Relaxed structures from a DFT study of interstitial He at the ⟨100⟩ edge dislocation in Mo (Im-3m)

They can include metastable forms and reference structures, such as a clean host or a free molecule. Learned potentials proposed many of the starting structures, and made any amorphous part.

The defect in the perfect supercell (HeMo252), relaxed in PBEsol with the first 40 atoms held:
253
Lattice="21.9088 0 0 10.9544 19.9182 0 0 0 8.8525" pbc="T T T"
Mo 10.954 2.213 0
Mo 9.39 4.426 0
Mo 12.519 4.426 0
Mo 7.825 6.639 0
Mo 10.954 6.639 0
Mo 14.084 6.639 0
Mo 18.779 8.853 0
Mo 25.039 8.853 0
Mo 20.344 11.066 0
Mo 23.474 11.066 0
Mo 21.909 13.279 0
Mo 21.909 17.705 0
Mo 10.954 0 2.213
Mo 10.954 4.426 2.213
Mo 9.39 6.639 2.213
Mo 12.519 6.639 2.213
Mo 17.214 8.853 2.213
Mo 26.604 8.853 2.213
Mo 21.909 11.066 2.213
Mo 21.909 15.492 2.213
Mo 10.954 2.213 4.426
Mo 9.39 4.426 4.426
Mo 12.519 4.426 4.426
Mo 7.825 6.639 4.426
Mo 10.954 6.639 4.426
Mo 14.084 6.639 4.426
Mo 18.779 8.853 4.426
Mo 25.039 8.853 4.426
Mo 20.344 11.066 4.426
Mo 23.474 11.066 4.426
Mo 21.909 13.279 4.426
Mo 21.909 17.705 4.426
Mo 10.954 0 6.639
Mo 10.954 4.426 6.639
Mo 9.39 6.639 6.639
Mo 12.519 6.639 6.639
Mo 17.214 8.853 6.639
Mo 26.604 8.853 6.639
Mo 21.909 11.066 6.639
Mo 21.909 15.492 6.639
Mo 3.14 0.014 0.001
Mo 6.264 0.002 -0.001
Mo 9.391 0.001 -0.001
Mo 12.518 0.001 0
Mo 15.645 0.002 0
Mo 21.915 0.157 0.048
Mo 1.576 2.242 0.001
Mo 4.698 2.22 0
Mo 7.827 2.215 0.001
Mo 14.082 2.215 0
Mo 17.211 2.218 -0.001
Mo 20.334 2.242 0
Mo 3.135 4.436 -0.001
Mo 6.263 4.427 0
Mo 15.647 4.427 0
Mo 18.774 4.434 -0.001
Mo 21.908 4.438 0.001
Mo 4.696 6.641 0.001
Mo 17.214 6.642 0
Mo 20.344 6.646 0
Mo 23.475 6.646 0
Mo 12.519 8.85 -0.001
Mo 6.261 8.851 0
Mo 9.39 8.85 0
Mo 15.649 8.851 0
Mo 21.909 8.855 0
Mo 7.824 11.061 -0.001
Mo 17.215 11.065 -0.001
Mo 26.602 11.065 0
Mo 9.387 13.269 0.001
Mo 12.522 13.27 0.001
Mo 15.653 13.271 0.001
Mo 18.782 13.277 0
Mo 25.035 13.277 0
Mo 28.164 13.269 0
Mo 14.105 15.47 0.002
Mo 17.222 15.487 0
Mo 20.347 15.491 -0.001
Mo 23.472 15.491 0
Mo 29.712 15.469 0.002
Mo 12.664 17.656 0.046
Mo 15.672 17.704 0.003
Mo 18.785 17.705 0.001
Mo 25.033 17.705 0
Mo 28.143 17.702 0.003
Mo 31.146 17.647 0.051
Mo 1.578 0.004 2.218
Mo 4.705 0.003 2.213
Mo 7.828 0.001 2.214
Mo 14.081 0.001 2.214
Mo 17.206 0.003 2.214
Mo 20.334 0.002 2.216
Mo 3.133 2.22 2.218
Mo 6.263 2.216 2.214
Mo 9.39 2.214 2.213
Mo 12.518 2.214 2.213
Mo 15.646 2.216 2.214
Mo 18.776 2.22 2.216
Mo 21.909 2.236 2.227
Mo 4.698 4.43 2.214
Mo 7.826 4.427 2.214
Mo 14.083 4.427 2.213
Mo 17.211 4.429 2.213
Mo 20.341 4.436 2.215
Mo 23.477 4.436 2.215
Mo 6.261 6.64 2.213
Mo 15.648 6.64 2.214
Mo 18.779 6.643 2.214
Mo 21.909 6.645 2.214
Mo 25.041 6.644 2.215
Mo 7.825 8.85 2.213
Mo 10.954 8.85 2.213
Mo 14.084 8.851 2.213
Mo 20.344 8.855 2.213
Mo 23.474 8.855 2.213
Mo 6.258 11.062 2.214
Mo 9.389 11.061 2.213
Mo 12.52 11.061 2.213
Mo 15.651 11.062 2.215
Mo 18.78 11.065 2.213
Mo 25.038 11.065 2.213
Mo 7.822 13.271 2.214
Mo 10.955 13.272 2.208
Mo 14.088 13.271 2.214
Mo 17.219 13.275 2.214
Mo 20.346 13.278 2.213
Mo 23.472 13.278 2.213
Mo 26.599 13.274 2.214
Mo 9.385 15.475 2.219
Mo 12.523 15.477 2.219
Mo 15.659 15.485 2.215
Mo 18.783 15.49 2.214
Mo 25.035 15.49 2.214
Mo 28.158 15.485 2.217
Mo 10.956 17.705 2.221
Mo 14.11 17.701 2.224
Mo 17.224 17.704 2.215
Mo 20.347 17.705 2.213
Mo 23.472 17.705 2.214
Mo 26.595 17.704 2.216
Mo 29.708 17.7 2.225
Mo 3.136 0.003 4.424
Mo 6.264 0.001 4.427
Mo 9.391 0 4.426
Mo 12.518 0 4.426
Mo 15.645 0.002 4.427
Mo 18.774 0.003 4.423
Mo 21.909 0.017 4.415
Mo 1.568 2.217 4.428
Mo 4.7 2.216 4.427
Mo 7.827 2.214 4.427
Mo 14.082 2.214 4.427
Mo 17.21 2.216 4.427
Mo 20.341 2.217 4.427
Mo 3.132 4.431 4.427
Mo 6.262 4.428 4.427
Mo 15.648 4.427 4.427
Mo 18.778 4.43 4.427
Mo 21.909 4.435 4.427
Mo 4.695 6.641 4.426
Mo 17.214 6.641 4.426
Mo 20.344 6.645 4.426
Mo 23.475 6.645 4.426
Mo 12.52 8.85 4.426
Mo 6.261 8.852 4.426
Mo 9.39 8.85 4.426
Mo 15.648 8.851 4.426
Mo 21.909 8.855 4.426
Mo 7.823 11.06 4.426
Mo 10.955 11.062 4.425
Mo 14.086 11.061 4.426
Mo 17.215 11.064 4.426
Mo 26.602 11.064 4.426
Mo 9.388 13.271 4.427
Mo 12.522 13.271 4.427
Mo 15.652 13.275 4.427
Mo 18.782 13.277 4.427
Mo 25.036 13.276 4.427
Mo 28.165 13.274 4.427
Mo 10.954 15.475 4.406
Mo 14.09 15.484 4.425
Mo 17.22 15.489 4.427
Mo 20.346 15.492 4.426
Mo 23.473 15.492 4.426
Mo 26.598 15.488 4.427
Mo 29.729 15.483 4.425
Mo 12.532 17.701 4.405
Mo 15.655 17.705 4.428
Mo 18.784 17.705 4.426
Mo 25.033 17.705 4.427
Mo 28.16 17.705 4.43
Mo 31.286 17.7 4.406
Mo 10.959 17.657 6.479
Mo 1.578 0.011 6.632
Mo 4.701 0.002 6.641
Mo 7.827 0.001 6.64
Mo 14.081 0.001 6.64
Mo 17.207 0.001 6.642
Mo 20.33 0.012 6.63
Mo 3.134 2.222 6.639
Mo 6.262 2.215 6.639
Mo 9.391 2.213 6.639
Mo 12.519 2.213 6.639
Mo 15.647 2.215 6.639
Mo 18.776 2.221 6.636
Mo 21.909 2.229 6.628
Mo 4.697 4.429 6.64
Mo 7.825 4.427 6.639
Mo 14.083 4.427 6.639
Mo 17.212 4.429 6.64
Mo 20.341 4.435 6.638
Mo 23.476 4.435 6.638
Mo 6.261 6.64 6.639
Mo 15.648 6.64 6.639
Mo 18.778 6.644 6.638
Mo 21.909 6.643 6.639
Mo 25.04 6.644 6.638
Mo 7.824 8.85 6.639
Mo 10.955 8.851 6.638
Mo 14.085 8.851 6.639
Mo 20.344 8.855 6.639
Mo 23.473 8.855 6.639
Mo 6.259 11.062 6.638
Mo 9.389 11.062 6.638
Mo 12.519 11.062 6.64
Mo 15.65 11.062 6.638
Mo 18.78 11.065 6.64
Mo 25.038 11.065 6.639
Mo 7.822 13.271 6.64
Mo 10.956 13.274 6.633
Mo 14.087 13.272 6.639
Mo 17.217 13.276 6.638
Mo 20.345 13.278 6.639
Mo 23.473 13.278 6.639
Mo 26.601 13.275 6.639
Mo 9.378 15.48 6.639
Mo 12.529 15.48 6.64
Mo 15.657 15.488 6.64
Mo 18.782 15.491 6.639
Mo 25.035 15.491 6.639
Mo 28.159 15.487 6.64
Mo 14.093 17.704 6.629
Mo 17.218 17.704 6.637
Mo 20.345 17.705 6.639
Mo 23.473 17.705 6.639
Mo 26.6 17.704 6.637
Mo 29.724 17.702 6.626
He 10.925 18.249 8.296
Mo 10.955 15.472 8.85
Mo 18.773 0.014 8.851
Mo 10.954 11.061 8.851
Mo 14.086 11.062 8.851
Mo 26.596 15.487 8.852

The defect in the perfect supercell (HeMo252), relaxed in PBEsol with the first 46 atoms held:
253
Lattice="21.9088 0 0 10.9544 19.9182 0 0 0 8.8525" pbc="T T T"
Mo 14.084 2.213 0
Mo 14.084 6.639 0
Mo 12.519 8.853 0
Mo 15.649 8.853 0
Mo 10.954 11.066 0
Mo 14.084 11.066 0
Mo 17.214 11.066 0
Mo 21.909 13.279 0
Mo 25.039 13.279 0
Mo 28.169 13.279 0
Mo 23.474 15.492 0
Mo 26.604 15.492 0
Mo 25.039 17.705 0
Mo 14.084 0 2.213
Mo 14.084 4.426 2.213
Mo 14.084 8.853 2.213
Mo 12.519 11.066 2.213
Mo 15.649 11.066 2.213
Mo 7.825 13.279 2.213
Mo 20.344 13.279 2.213
Mo 23.474 13.279 2.213
Mo 26.604 13.279 2.213
Mo 25.039 15.492 2.213
Mo 14.084 2.213 4.426
Mo 14.084 6.639 4.426
Mo 12.519 8.853 4.426
Mo 15.649 8.853 4.426
Mo 10.954 11.066 4.426
Mo 14.084 11.066 4.426
Mo 17.214 11.066 4.426
Mo 21.909 13.279 4.426
Mo 25.039 13.279 4.426
Mo 28.169 13.279 4.426
Mo 23.474 15.492 4.426
Mo 26.604 15.492 4.426
Mo 25.039 17.705 4.426
Mo 14.084 0 6.639
Mo 14.084 4.426 6.639
Mo 14.084 8.853 6.639
Mo 12.519 11.066 6.639
Mo 15.649 11.066 6.639
Mo 7.825 13.279 6.639
Mo 20.344 13.279 6.639
Mo 23.474 13.279 6.639
Mo 26.604 13.279 6.639
Mo 25.039 15.492 6.639
Mo 12.522 -0.001 0
Mo 15.647 -0.001 0
Mo 4.84 2.163 0.046
Mo 7.849 2.212 0.003
Mo 10.96 2.213 0.001
Mo 17.208 2.213 0
Mo 20.318 2.21 0.002
Mo 6.27 4.44 0.001
Mo 9.394 4.428 0
Mo 12.52 4.427 -0.001
Mo 15.648 4.427 0
Mo 18.775 4.428 0
Mo 3.135 4.581 0.049
Mo 7.828 6.645 0
Mo 10.957 6.641 0.001
Mo 17.212 6.641 0
Mo 20.341 6.644 -0.001
Mo 4.706 6.666 0.001
Mo 23.464 6.667 0
Mo 6.265 8.861 0
Mo 9.393 8.854 0.001
Mo 18.776 8.853 0
Mo 21.904 8.86 -0.001
Mo 25.038 8.863 0.001
Mo 7.825 11.067 0.001
Mo 20.344 11.068 0
Mo 23.474 11.071 0
Mo 26.605 11.07 0
Mo 9.39 13.278 0
Mo 12.52 13.277 0
Mo 15.649 13.277 -0.001
Mo 18.779 13.278 0
Mo 10.953 15.488 -0.001
Mo 20.345 15.491 -0.001
Mo 29.732 15.491 0
Mo 12.517 17.695 0.001
Mo 15.652 17.696 0.001
Mo 18.783 17.696 0.001
Mo 21.912 17.703 0
Mo 28.165 17.703 0
Mo 31.294 17.696 0
Mo 17.235 19.896 0.002
Mo 20.352 19.913 0
Mo 32.842 19.895 0.002
Mo 1.412 2.155 0.05
Mo 3.131 2.213 2.221
Mo 6.286 2.209 2.224
Mo 9.4 2.212 2.216
Mo 12.522 2.213 2.213
Mo 15.647 2.213 2.214
Mo 18.77 2.212 2.216
Mo 21.883 2.208 2.225
Mo 4.708 4.429 2.219
Mo 7.835 4.429 2.213
Mo 10.958 4.428 2.214
Mo 17.21 4.428 2.214
Mo 20.335 4.428 2.214
Mo 23.463 4.428 2.217
Mo 6.263 6.646 2.218
Mo 9.393 6.642 2.214
Mo 12.52 6.64 2.213
Mo 15.648 6.64 2.213
Mo 18.776 6.642 2.214
Mo 21.906 6.646 2.216
Mo 25.039 6.66 2.227
Mo 7.828 8.855 2.214
Mo 10.956 8.853 2.214
Mo 17.213 8.854 2.213
Mo 20.341 8.855 2.214
Mo 23.471 8.861 2.215
Mo 26.607 8.861 2.215
Mo 6.261 11.069 2.215
Mo 9.39 11.066 2.213
Mo 18.778 11.066 2.214
Mo 21.908 11.069 2.214
Mo 25.039 11.069 2.214
Mo 10.954 13.277 2.213
Mo 14.084 13.277 2.213
Mo 17.214 13.277 2.213
Mo 9.388 15.488 2.214
Mo 12.519 15.488 2.213
Mo 15.65 15.488 2.213
Mo 18.781 15.488 2.215
Mo 21.91 15.491 2.213
Mo 28.168 15.491 2.213
Mo 10.951 17.697 2.214
Mo 14.084 17.699 2.208
Mo 17.218 17.697 2.214
Mo 20.349 17.7 2.214
Mo 23.476 17.704 2.213
Mo 26.602 17.704 2.213
Mo 29.729 17.7 2.214
Mo 12.515 19.902 2.219
Mo 15.653 19.903 2.219
Mo 18.788 19.911 2.215
Mo 21.913 19.916 2.214
Mo 28.164 19.916 2.214
Mo 31.287 19.911 2.216
Mo 12.522 0 4.426
Mo 15.648 0 4.426
Mo 1.552 2.208 4.406
Mo 4.707 2.209 4.405
Mo 7.831 2.213 4.428
Mo 10.96 2.213 4.426
Mo 17.208 2.213 4.427
Mo 20.335 2.213 4.43
Mo 3.13 4.442 4.415
Mo 6.266 4.428 4.424
Mo 9.394 4.427 4.427
Mo 12.521 4.426 4.426
Mo 15.647 4.426 4.426
Mo 18.774 4.428 4.427
Mo 21.903 4.429 4.423
Mo 4.697 6.642 4.428
Mo 7.83 6.642 4.428
Mo 10.957 6.64 4.427
Mo 17.212 6.64 4.426
Mo 20.34 6.641 4.427
Mo 23.471 6.643 4.427
Mo 6.261 8.856 4.427
Mo 9.392 8.854 4.427
Mo 18.777 8.854 4.427
Mo 21.907 8.856 4.427
Mo 25.039 8.86 4.427
Mo 7.825 11.066 4.426
Mo 20.344 11.067 4.426
Mo 23.474 11.07 4.426
Mo 26.604 11.07 4.426
Mo 9.39 13.278 4.426
Mo 12.52 13.277 4.426
Mo 15.649 13.277 4.426
Mo 18.779 13.277 4.427
Mo 10.952 15.486 4.426
Mo 14.084 15.488 4.425
Mo 17.216 15.488 4.426
Mo 20.346 15.49 4.426
Mo 29.732 15.49 4.426
Mo 12.518 17.697 4.427
Mo 15.652 17.697 4.427
Mo 18.782 17.701 4.427
Mo 21.912 17.703 4.427
Mo 28.166 17.703 4.427
Mo 31.295 17.701 4.427
Mo 10.95 19.909 4.426
Mo 14.084 19.902 4.407
Mo 17.22 19.91 4.425
Mo 20.35 19.915 4.427
Mo 29.727 19.914 4.427
Mo 3.134 2.164 6.481
Mo 10.958 -0.001 6.639
Mo 17.21 -0.001 6.639
Mo 6.269 2.211 6.629
Mo 9.394 2.212 6.638
Mo 12.521 2.213 6.639
Mo 15.648 2.213 6.639
Mo 18.775 2.212 6.637
Mo 21.899 2.209 6.626
Mo 4.709 4.436 6.632
Mo 7.831 4.427 6.642
Mo 10.957 4.427 6.64
Mo 17.211 4.427 6.64
Mo 20.337 4.427 6.642
Mo 23.459 4.437 6.63
Mo 6.264 6.648 6.639
Mo 9.392 6.641 6.639
Mo 12.521 6.64 6.639
Mo 15.648 6.64 6.639
Mo 18.776 6.641 6.639
Mo 21.905 6.647 6.637
Mo 25.039 6.654 6.628
Mo 7.827 8.854 6.64
Mo 10.955 8.853 6.639
Mo 17.212 8.853 6.639
Mo 20.341 8.855 6.64
Mo 23.471 8.86 6.638
Mo 26.605 8.86 6.638
Mo 6.261 11.069 6.638
Mo 9.39 11.066 6.639
Mo 18.778 11.066 6.639
Mo 21.908 11.069 6.638
Mo 25.039 11.068 6.639
Mo 10.954 13.277 6.639
Mo 14.084 13.277 6.638
Mo 17.215 13.277 6.639
Mo 9.389 15.488 6.638
Mo 12.519 15.488 6.638
Mo 15.649 15.488 6.64
Mo 18.78 15.488 6.638
Mo 21.91 15.491 6.64
Mo 28.168 15.491 6.639
Mo 10.951 17.697 6.64
Mo 14.085 17.7 6.634
Mo 17.217 17.698 6.639
Mo 20.347 17.701 6.638
Mo 23.475 17.704 6.639
Mo 26.602 17.704 6.639
Mo 29.73 17.701 6.639
Mo 12.507 19.905 6.639
Mo 15.659 19.906 6.64
Mo 18.787 19.914 6.64
Mo 31.289 19.913 6.64
He 3.099 2.76 8.296
Mo 14.085 19.899 8.85
Mo 21.902 4.44 8.851
Mo 14.084 15.488 8.851
Mo 17.215 15.488 8.852
Mo 29.725 19.913 8.852
